First-principles data

According to r2SCAN molecular dynamics, the recoil ejection of MoS from the surface of (100)-oriented molybdenum with 7.6 × 10¹⁴ sulfur atoms/cm² added to its bare surface (10.25 eV outward recoil normal to the surface applied to all of MoS including shared ligands, one trajectory, 9 Mo-Mo, 3 Mo-S, 4 S-Mo bonds to the surface, Mo 1.25 Å below the highest atom, A = 0.79 nm², T = 0 K) has a kinetic energy of MoS along the surface normal at t = 145.3 fs of 1.40 eV, a kinetic energy of MoS along the surface normal at t = 181.69 fs of 1.05 eV and a kinetic energy of MoS along the surface normal at t = 223.14 fs of 0.88 eV.